Calculations on a knocked-on aluminum atom in aluminum arsenide in F-43m (10.9 eV PKA bonded to 4 As, 144-atom supercell, 0 K, recoil along [-1 1 0.2], 43° from the direction to a bonded neighbor, impact parameter 0.6 Å relative to the Al atom 4.0 Å ahead, single trajectory) with r2SCAN molecular dynamics yield a PKA displacement at t = 36.42 fs of 2.43 Å, a PKA displacement at t = 55.71 fs of 3.23 Å, a PKA displacement at t = 81.09 fs of 3.82 Å, a PKA displacement at t = 120.01 fs of 4.51 Å, a PKA displacement at t = 183.22 fs of 4.89 Å and a PKA displacement at t = 270.87 fs of 5.08 Å. Calculations on a knocked-on silicon atom in disilicon dinitride oxide (sinoite structure, c < b < a, PKA bonded to 3 N and 1 O, 200-atom cell, 0 K, recoil along [0.15 0.22 -1], 48° from the nearest bond direction, impact parameter 0.8 Å to the N atom 3.1 Å ahead, single trajectory at E_PKA = 61.6 eV) with r2SCAN molecular dynamics yield a PKA displacement at t = 413.06 fs of 0.36 Å and a PKA displacement at t = 620.26 fs of 0.19 Å. With r2SCAN molecular dynamics, we obtain for a recoiling Ga atom in GaP in F-43m (bonded to 4 P, 144-atom cell at 0 K, kicked along [0.27 -0.77 1], 48° from pointing at a bonded neighbour, on a line that passes 0.9 Å from the Ga atom 3.8 Å ahead, one trajectory after a recoil of 13.1 eV) a PKA displacement at t = 60.68 fs of 2.68 Å, a PKA displacement at t = 90.62 fs of 3.18 Å, a PKA displacement at t = 132.36 fs of 3.59 Å, a PKA displacement at t = 194.98 fs of 3.84 Å, a PKA displacement at t = 294.11 fs of 3.87 Å and a PKA displacement at t = 434.98 fs of 4.67 Å. Calculations on a recoiling N atom in GaN in P63mc (wurtzite structure, bonded to 4 Ga, 192-atom cell at 0 K, kicked along [0.45 -1 0.55 0.56], 32° from pointing at a bonded neighbour, on a line that passes 1.0 Å from the Ga atom 1.6 Å ahead, one trajectory after a recoil of 15.7 eV) with r2SCAN molecular dynamics yield a PKA displacement at t = 26.14 fs of 1.90 Å, a PKA displacement at t = 39.17 fs of 2.14 Å, a PKA displacement at t = 59.54 fs of 2.20 Å, a PKA displacement at t = 87.34 fs of 1.97 Å, a PKA displacement at t = 131.26 fs of 2.30 Å and a PKA displacement at t = 197.24 fs of 2.19 Å. Calculations on a knocked-on tellurium atom in antimony telluride (tetradymite structure, primary knock-on with 3 Sb bonds, 140 atoms at 0 K, r2SCAN+rVV10 cell, initial momentum along [-0.48 1 -0.52 -0.01], 46° from the nearest bonded neighbour, 0.2 Å impact parameter on the Te atom 4.3 Å ahead, recoil energy 14.3 eV, single run) with r2SCAN molecular dynamics yield a PKA displacement at t = 7.62 fs of 0.35 Å, a PKA displacement at t = 12.51 fs of 0.58 Å, a PKA displacement at t = 17.49 fs of 0.80 Å, a PKA displacement at t = 25.22 fs of 1.14 Å, a PKA displacement at t = 36.23 fs of 1.58 Å and a PKA displacement at t = 54.71 fs of 2.22 Å. With r2SCAN molecular dynamics, we obtain for a knocked-on indium atom in indium phosphide in F-43m (14.3 eV PKA bonded to 4 P, 144-atom supercell, 0 K, recoil along [0.34 0.92 -1], 49° from the direction to a bonded neighbor, impact parameter 1.0 Å relative to the In atom 4.0 Å ahead, single trajectory) a PKA displacement at t = 76.85 fs of 2.87 Å, a PKA displacement at t = 113.93 fs of 3.46 Å, a PKA displacement at t = 169.98 fs of 4.06 Å, a PKA displacement at t = 248.25 fs of 4.54 Å, a PKA displacement at t = 374.22 fs of 4.68 Å and a PKA displacement at t = 560.76 fs of 5.35 Å. With r2SCAN molecular dynamics, we obtain for a knocked-on selenium atom in tungsten diselenide (2H polytype, 3 W bonds, 150-atom cell, 0 K, lattice relaxed with r2SCAN+rVV10, recoil direction [-1 0.24 0.76 0.03], 38° from a bond, straight path passing 1.0 Å from the Se atom 3.1 Å ahead, single trajectory, initial kinetic energy 27.1 eV) a PKA displacement at t = 697.46 fs of 5.95 Å and a PKA displacement at t = 1042.46 fs of 7.03 Å. With r2SCAN molecular dynamics, we obtain for a knocked-on gallium atom in gallium antimonide in F-43m (4-fold coordinated by Sb, 144 atoms in the cell, 0 K, knock-on direction ≈3° from [100] and 53° from an outward bond vector, Sb atom 4.7 Å ahead and 2.0 Å off that line, one run with recoil energy 13.1 eV) a PKA displacement at t = 655.84 fs of 4.87 Å, a PKA displacement at t = 978.34 fs of 4.36 Å and a PKA displacement at t = 1465.84 fs of 3.39 Å. With r2SCAN molecular dynamics, we obtain for a knocked-on carbon atom in silicon carbide in F-43m (struck atom bonded to 4 Si, 35.7 eV transferred, single event, 184 atoms per cell, 0 K, initial momentum along [-0.2 -1 -0.57], 29° off the direction to a bonded atom, Si lying 1.6 Å downrange at a lateral offset of 0.9 Å) a PKA displacement at t = 2.35 fs of 0.55 Å, a PKA displacement at t = 3.31 fs of 0.75 Å, a PKA displacement at t = 4.84 fs of 1.02 Å, a PKA displacement at t = 7.31 fs of 1.37 Å, a PKA displacement at t = 10.6 fs of 1.84 Å and a PKA displacement at t = 16.37 fs of 2.46 Å.